{"compound": "ZrSe₂", "system": "nanosheet", "method": "WC", "electron affinity [eV]": 5.26}
{"compound": "WMoS₄", "system": "nanosheet", "method": "revTPSS", "electron affinity [eV]": 4.02}
{"compound": "BiAsSe2Te", "system": "sheet", "method": "DFT-HSE06", "electron affinity [eV]": 4.75}
{"compound": "BiSb₃Se₂Te₄", "system": "nanosheet", "method": "r2SCAN+rVV10", "electron affinity [eV]": 4.25}
{"compound": "PbSnAs₂", "system": "nanosheet", "method": "DFT-PBEsol", "remark": "doubtful", "electron affinity [eV]": 3.70}
{"compound": "Bi₂Te₃", "system": "nanosheet, +0.5% biaxial strain in its plane", "method": "MS2", "electron affinity [eV]": 4.48}
{"compound": "SnPt₃S₂Se₆", "system": "nanosheet, +1.6% uniaxial strain along a shortest lattice vector, other dimensions held", "method": "RPBE", "electron affinity [eV]": 4.36}
{"compound": "GeBi2Se2Te2", "system": "sheet, -1% uniaxial strain in its plane, at right angles to a shortest lattice vector", "method": "DFT-r2SCAN", "remark": "doubtful", "electron affinity [eV]": 4.37}
{"compound": "BiSbSe2Te", "system": "sheet", "method": "DFT (LDA)", "electron affinity [eV]": 4.93}
{"compound": "PdTe2", "system": "sheet", "method": "optB88-vdW", "electron affinity [eV]": 4.06}
{"compound": "HfZrS4", "system": "sheet, +1.5% biaxial strain in its plane", "method": "DFT-PBE", "electron affinity [eV]": 5.35}
{"compound": "Mo3S5Se", "system": "sheet", "method": "DFT-PBEsol", "remark": "doubtful", "electron affinity [eV]": 3.95}
{"compound": "WMoO6", "system": "sheet, +1.5% uniaxial strain along a shortest lattice vector", "method": "DFT-PBE", "remark": "doubtful", "electron affinity [eV]": 6.94}
{"compound": "PtSSe", "system": "nanosheet", "method": "DFT-r2SCAN", "electron affinity [eV]": 4.47}
{"compound": "Sn₃V₂O₈", "system": "nanosheet, +1.2% biaxial strain in its plane", "method": "DFT-PBE", "electron affinity [eV]": 3.50}
{"compound": "Hf₂ZrS₆", "system": "nanosheet, -1% biaxial strain in its plane", "method": "rev-vdW-DF2", "electron affinity [eV]": 5.44}
{"compound": "AlP", "system": "nanosheet", "method": "DFT (LDA)", "electron affinity [eV]": 3.28}
{"compound": "TiSnF₈", "system": "nanosheet, -2% biaxial strain in its plane", "method": "optB86b-vdW", "electron affinity [eV]": 6.92}
{"compound": "HfZrSn₄S₁₂", "system": "nanosheet, +4% uniaxial strain along a shortest lattice vector, other dimensions held", "method": "DFT-PBE", "electron affinity [eV]": 5.68}
{"compound": "HgGeS₂", "system": "nanosheet, on the lattice of HgGeSe2", "method": "r2SCAN+rVV10", "remark": "doubtful", "electron affinity [eV]": 5.50}
{"compound": "Sn₃ZnO₄", "system": "nanosheet, +1.5% biaxial strain in its plane", "method": "r2SCAN+rVV10", "remark": "doubtful", "electron affinity [eV]": 2.70}
{"compound": "SnS2", "system": "sheet", "method": "SCAN", "electron affinity [eV]": 5.18}
{"compound": "MnP₂GeSe₆", "system": "nanosheet", "method": "DFT (LDA)", "electron affinity [eV]": 4.53}
{"compound": "VReS4", "system": "sheet, -2% biaxial strain in its plane", "method": "DFT-HSE06", "electron affinity [eV]": 4.10}
{"compound": "ZrHf3S8", "system": "sheet", "method": "DFT-HSE06", "electron affinity [eV]": 4.94}
{"compound": "Hf₂TiSnS₈", "system": "nanosheet, +1.6% biaxial strain in its plane", "method": "DFT-PBE", "electron affinity [eV]": 5.80}
{"compound": "MoTe₂", "system": "nanosheet, -0.5% biaxial strain in its plane", "method": "DFT-r2SCAN", "electron affinity [eV]": 3.88}
{"compound": "As2Te3", "system": "sheet, +0.8% biaxial strain in its plane", "method": "PBE0@PBE", "electron affinity [eV]": 3.80}
{"compound": "Ti₂MoS₄Se₂", "system": "nanosheet", "method": "DFT-r2SCAN", "remark": "doubtful", "electron affinity [eV]": 6.16}
{"compound": "InTe", "system": "nanosheet", "method": "DFT-PBE", "electron affinity [eV]": 3.90}
{"compound": "MnCl₂", "system": "nanosheet, on the lattice of CoCl2", "method": "revPBE", "electron affinity [eV]": 4.34}
{"compound": "TiSnS₄", "system": "nanosheet, -1% biaxial strain in its plane", "method": "DFT-HSE06", "electron affinity [eV]": 6.14}